Calculated properties

a stack of amorphous Al2O3 on β-Ga2O3(-201), interface 1 by DFT-r2SCAN (remark: one small model of the interface; the same calculation in HSE06 missed its lab check) → valence band offset (VBM of β-Ga2O3 less that of amorphous Al2O3) -0.67 eV, conduction band offset (CBM of amorphous Al2O3 less that of β-Ga2O3) 2.03 eV
fully strained Al₀.₂₅Ga₀.₇₅N on (0001) GaN, Al atom (bonded to 4 N at 1.90 Å; 1.0 Å into the Al0.25Ga0.75N from the interface at the N face (000-1) of GaN) in a stack by r2SCAN ΔSCF on HSE06 geometries (remark: atoms' shifts narrowly missed their lab check; one small model of the interface; the alloy is an ordered stand-in; the frozen core made Al's shifts 12% off in test molecules) → Al 2p CLS vs. mean BE inside Al₀.₂₅Ga₀.₇₅N -0.02 eV
a free-standing (111) film of 5 cation layers cut from polar orthorhombic (Pca21) Hf0.5Zr0.5O2, polar axis c, Hf and Zr in alternate planes, at -1.5% biaxial strain, bare by one-shot HSE06 on r2SCAN+rVV10 orbitals and geometries (remark: not checked against measurements; the k-mesh can miss a band edge) → ionisation energy of the positively polarised face 5.96 eV, VBM depth below the vacuum level of the negative polar face 8.12 eV, χ (P⁺ surface) 1.99 eV, EA (negative polar face) 4.15 eV, calculated energy gap (counting any surface states) 3.97 eV
gaseous P(OH)2, name: dihydroxophosphorus by r2SCAN-D4//ωB97X-D3(BJ) (remark: not checked against measurements; a ground state's spin is unsure) → adiabatic electron affinity (anion is a weakly bound complex of fragments) 0.70 eV, VDE (anion optimizes to a loose complex of fragments) 2.01 eV
amorphous HfO₂ with 6.7×10¹⁴ OH/cm², HfCl4 adsorbed on a full inhibitor layer of acetic acid (bound by AcOH + OH* → C2H3O2* + H2O; 6.7 per nm²), less one molecule per cell,, 1.19 nm² cell by r2SCAN+rVV10 (remark: one patch of a glass that a learned potential made) → shortest chlorine–hydrogen distance, from the molecule to the surface 2.47 angstrom, closest Hf···O contact, Hf of the molecule to O of an inhibitor 2.06 angstrom, Δz of the precursor's Hf from the undisturbed layer's top heavy atom, positive above it 0.2 angstrom, net charge of the adsorbed molecule by Bader charge analysis -0.10 e
clean GaN(11-20) surface, reaction Mg (adatom) + Ga (top layer) → Mg (top layer) + Ga (adatom) (incorporation of an adatom), 1.14 nm² cell by rev-vdW-DF2//r2SCAN+rVV10 (remark: not checked against measurements) → E_incorp (negative if energetically favourable) -0.80 eV
Te at the Σ5 (310)[001] symmetric tilt grain boundary in fcc Ag, substituting on the most open Ag site, one solute atom per 1.07 nm² by DFT-r2SCAN (remark: this method missed its lab check) → segregation energy relative to a substitutional site in bulk Ag (negative = favorable segregation) -0.65 eV
low-density a-InGaZnO₄ (ρ = 5.24 g/cm³), O atom (bonded to 1 In and 2 Ga; 3.63 Å from the defect) at an O vacancy holding two H (charge 0; as two H on metals; the missing O was bonded to 2 Ga and 2 Zn; nearest metals Ga at 1.8 Å, Zn at 2.1 Å, Ga at 2.7 Å, Zn at 2.7 Å and Zn at 3.6 Å) by LAK on r2SCAN geometries (remark: such values missed their lab check; a learned potential made the glass; includes a lasting rearrangement of the glass) → nuclear quadrupole coupling constant C_Q of ¹⁷O 4.63 MHz
missing O atom with 2 F atoms added, near the boundary of amorphous HfO₂ on amorphous SiO₂, 0.3 Å into the amorphous HfO2 from interface 1 by DFT-r2SCAN (remark: one site in one model; a lower structure may be missing; not checked against measurements) → −ΔE for the capture of 2 free F atoms, E_F at the VBM of a-HfO₂ 6.54 eV, binding energy of 2 F relative to free atoms (positive = bound), with the Fermi level at midgap of amorphous HfO₂ 10.99 eV
a-WO₃ with 4.1 OH/nm² (W native oxide model), reaction pyridine → C5H4N* + H* (by C-H scission), 1.46 nm² cell, gas at 10 Pa by transition-state theory on rev-vdW-DF2//r2SCAN+rVV10 (remark: this method missed its lab check on sticking probabilities; a lower path may exist; one patch of a glass that a learned potential made; the product can fall back, so it assumes a further step that takes 1 s; with estimated vibrations) → log10 of the net rate per site in s⁻¹ at 150 °C, ignoring competing reactions -19.8, log10 of the net rate per site in s⁻¹ at 250 °C, ignoring competing reactions -18.4, log10 of the net rate per site in s⁻¹ at 350 °C, ignoring competing reactions -17.4, log10 of the net rate per site in s⁻¹ at 450 °C, ignoring competing reactions -16.7
Si [Fd-3m], In on Si's site at the perfect 60° dislocation, Burgers vector 1/2⟨110⟩, line along ⟨110⟩, glide plane (111), core structure: glide set, with a 5/7 ring and its core atoms paired along the line, one defect per 15.4 Å of line by HSE06 on r2SCAN geometries (remark: the same calculation in r2SCAN missed its lab check) → E_b to the dislocation (E_b > 0 attractive), E_F − E_VBM = 0.23 eV 1.24 eV, E_b to the dislocation (E_b > 0 attractive), E_F − E_VBM = 0.73 eV 1.24 eV
carbon adsorption system on bcc molybdenum (111) with one adsorbed atom per cell, 155 Å² surface cell by r2SCAN + Boltzmann transport (remark: this method missed its lab check) → fraction of drift momentum lost in surface scattering, 1 - p (0 if specular) 0.896, surface-scattering contribution to the resistivity–thickness product per surface, thick-film limit 10.35 μΩ cm nm, per-defect diffuse scattering cross section -9.4 Å², Δ(ρt) relative to the clean surface, per defect per nm² -1.08 μΩ cm nm
bare Mo(110) surface relative to amorphous SiO₂ with 4.1 OH nm⁻², initial uptake of MoO2Br2 after the inhibitor acetylacetone (enol) (100 Pa; a layer with a one-molecule gap in each cell wherever it stays), precursor at 10 Pa by transition-state theory on rev-vdW-DF2//r2SCAN+rVV10 (no better than guessing on published processes) (remark: this method missed its lab check on sticking probabilities; first steps on ideal surfaces, not a film's selectivity; one patch of a glass that a learned potential made; the limits are for a further step that takes 1 s or no time; the slab has a lower form; this approach missed its lab check on selectivity; uptake on Mo(110) may be too high) → lower estimate of log10 of the relative uptake rate, Mo(110) vs. SiO₂, at T = 250 °C 3.4, lower estimate of log10 of the relative uptake rate, Mo(110) vs. SiO₂, at T = 400 °C 3.8, lower estimate of log10 of the relative uptake rate, Mo(110) vs. SiO₂, at T = 550 °C 4.0, upper limit of the log10 uptake-rate ratio Mo(110)/SiO₂ at 250 °C 6.5, upper limit of the log10 uptake-rate ratio Mo(110)/SiO₂ at 400 °C 6.2, upper limit of the log10 uptake-rate ratio Mo(110)/SiO₂ at 550 °C 6.0
one Li atom on free-standing monolayer 1H-MoS₂ with one S vacancy in the top face, under 2% biaxial tensile strain, where it lands from above by r2SCAN+rVV10 (remark: this method missed its lab check) → z − z_mid, with z_mid the mid-plane of the sheet 2.40 angstrom
gas-phase dissociative ionization e⁻ + ZnMe(NiPr2) → ZnMe + NiPr2⁺ (rearranged) + 2 e⁻ by B2GP-PLYP-D3(BJ)//ωB97X-D3(BJ) (remark: not checked against measurements) → thermochemical threshold E_th(0 K) 8.20 eV
pristine ruthenium (0001) substrate, adsorbed product of the step HfCl4 → HfCl3* + Cl*, coverage 0.99 per nm² by r2SCAN on r2SCAN+rVV10 geometries (remark: the product may have lower forms) → work function after adsorption 4.98 eV
α-cristobalite SiO₂(101) surface with 4.9 single silanol groups per nm², band of the O-H stretch of hydrogen-bonded OH bonded to Si (the lower in wavenumber of 2 such; one mode per cell) at the reacting site after the step O-H* + SiPh(OMe)3 → O-SiPh(OMe)2* + MeOH, 1.6 nm² cell by rev-vdW-DF2 (remark: such values missed their lab check in r2SCAN+rVV10; the product may have lower forms) → vibrational frequency in the harmonic approximation 3212 cm⁻¹
loss of Cl⁻ from CCl₂BrI on gas-phase electron attachment to leave neutral CClBrI by CCSD(T)//ωB97X-D3(BJ) (remark: not checked against measurements) → thermochemical threshold E_th(0 K) -0.67 eV
the gas-phase dissociative electron attachment e⁻ + CoF2(NH2) → CoF2⁻ + NH2 by PBE0-D3(BJ)//ωB97X-D3(BJ) (remark: not checked against measurements) → thermochemical threshold E_th(0 K) -0.18 eV
Si-O bond breaking (Ti silicate cluster: Si(OH)₃-OTi(OH)₃, etchant: HF, solvent: water), 3 further explicit waters, etchant at 1 mol/L, associative path by PBE0-D3(BJ)/SMD//B3LYP-D4 (remark: this method missed its lab check; includes the metal's uptake of water; the metal may hold too few waters; forms with a further bridge, which can be much lower, were left out) → ΔG of the reactant complex vs. separated reactants (25 °C) 4.9 kJ/mol, free energy of the Si–F bond-forming transition state TS1 relative to the isolated reactants at 25 °C 46.3 kJ/mol, G(first intermediate, adduct) − G(separated reactants) at 25 °C 21.5 kJ/mol, G(TS2) − G(separated reactants) for H transfer at 25 °C 40.2 kJ/mol, G_rel of intermediate 2 (adduct, 25 °C, reference: reactants at infinite separation) 38.4 kJ/mol, G_rel of the 3rd TS (Si-O bond-breaking step, T = 25 °C, zero at isolated reactants) 43.7 kJ/mol
gas-phase dissociative electron attachment e⁻ + MoO(NMe2)2 → Mo(NMe2)2 + O⁻ by PBE0-D3(BJ)//ωB97X-D3(BJ) (remark: not checked against measurements) → thermochemical threshold E_th(0 K) 5.05 eV
gas-phase dissociative ionization e⁻ + MoCl(OEt) → MoCl⁺ + OEt + 2 e⁻ by B2GP-PLYP-D3(BJ)//ωB97X-D3(BJ) (remark: not checked against measurements; a structure keeps a stray imaginary mode) → thermochemical threshold E_th(0 K) 11.73 eV
gaseous MoOF4 by PBE0-D3(BJ) → d(Mo-O), centre to ligand 1.636 angstrom, d(Mo-F), centre to ligand 1.833 angstrom, IAO net atomic charge on the central molybdenum atom 2.17 e, QTAIM charge on the central Mo 3.05 e
an O vacancy holding one H in amorphous In-Ga-Zn oxide (In:Ga:Zn = 3:1:2), mean over sites, Fermi level at the conduction band minimum, against ½O2 and ½H2 by DD-PBE0 (remark: a learned potential made the glass; not checked against measurements) → E_form, charge state +1 3.09 eV
clean (110) surface of tungsten, reaction [C4H7O]* + Ru(tmm)(CO)3 → [C4H7O]Ru(tmm)(CO)2* + CO (Ru(tmm)(CO)3 = tricarbonyl(trimethylenemethane)ruthenium) at a full inhibitor layer of butanal (bound by butanal → C4H7O* + ½ H2; 4.0 per nm²), less one molecule per cell,, 1.48 nm² cell, gas at 10 Pa by transition-state theory on optB88-vdW//r2SCAN+rVV10 (remark: not checked against measurements; from a constrained structure, not a true saddle; the product can fall back, so it assumes a further step that takes 1 s; with estimated vibrations) → log10 of the net rate per site in s⁻¹ at 150 °C, ignoring competing reactions -6.2, log10 of the net rate per site in s⁻¹ at 250 °C, ignoring competing reactions -5.1, log10 of the net rate per site in s⁻¹ at 350 °C, ignoring competing reactions -4.2
Al(NMe2)3 adsorbed on hydroxylated anatase TiO2(001), with 4.7 terminal OH per nm², coverage 0.78 per nm², intact by rev-vdW-DF2//r2SCAN+rVV10 (remark: not checked against measurements; the real surface's reconstruction is left out; counts from the monomer, though the vapour can be largely dimers; at best metastable, as a reacted form is lower in r2SCAN+rVV10) → binding energy to the surface (negative if bound) -1.70 eV
MoSi2 [I4/mmm], Mo vacancy at the stacking fault on (110), with a shift of 1/4[1-11] by PBEsol on r2SCAN geometries (remark: not checked against measurements) → ΔE_seg (site adjacent to the fault plane, nearest position, negative = segregation favored) 0.316 eV, segregation energy at the lowest-energy site near the fault (negative = bound) -0.290 eV
*AlHCl → *AlH + *Cl over Ir(111) by rev-vdW-DF2 (remark: this method puts whole depositions too far uphill; a bond is so stretched that an adsorbate may be little more than its pieces) → Δ_rE for separately adsorbed species 1.09 eV
Ir/HfN/Ir trilayer of fcc Ir(111) and rock-salt HfN(001), the HfN being 4 atomic planes thick, listed from the bottom up, matched at 5:3:5 surface cells, strained by up to 2.7%, each crystal's close-packed rows turned from the last one's by 14° then 14°, the two leads aligned by DFT-r2SCAN (remark: an idealized interface) → interfacial interlayer distance at the upper HfN/Ir interface 2.66 angstrom, min. N-Ir interatomic distance, HfN/Ir (top interface) 3.19 angstrom, min. Hf-Ir interatomic distance, HfN/Ir (top interface) 2.67 angstrom
the gas-phase reaction RuCp(dmpd) + H2 → Ru(dmpd)H + CpH, dmpd: 2,4-dimethylpentadienyl by transition-state theory on ωB97M-V//PBE0-D3(BJ) (remark: not checked against measurements; the saddle lies below the separated products; oxidative addition wasn't searched) → log10(k′/s⁻¹), with k′ the pseudo-first-order rate constant at 100 Pa co-reactant and 200 °C -22.0, log10(k′/s⁻¹), with k′ the pseudo-first-order rate constant at 100 Pa co-reactant and 300 °C -16.4, log10(k′/s⁻¹), with k′ the pseudo-first-order rate constant at 100 Pa co-reactant and 400 °C -12.5
C in place of one N atom 2.4 Å below the N-terminated ε-TaN(10-11) surface by RPBE on rescaled rev-vdW-DF2 geometries (remark: the same calculation in rev-vdW-DF2 missed its lab check on pure metals; reference state: run without spin, though it may be magnetic) → ΔE_seg (this site minus the equivalent site at 4.8 Å depth) -0.11 eV
NiCl₂/purge/SiHCl₃/purge/H₂/purge thermal ALD cycle for Ni₂Si on δ-Ni₂Si(100) (Ni-terminated, axes ordered b < a < c), doses: 10 Pa for 2 s then 100 Pa for 10 s then 100 Pa for 10 s, with 5 s purges by a mean-field microkinetic model on r2SCAN+rVV10//rev-vdW-DF2 (worse than guessing on published processes) (remark: this model missed its lab check; growth from the precursor alone may be false; saturation is unsure, as dense layers rebuild the surface; self-limited growth) → net GPC (Ni, 100 °C) 1.4 atoms/nm², net GPC (Si, 100 °C) 0.51 atoms/nm²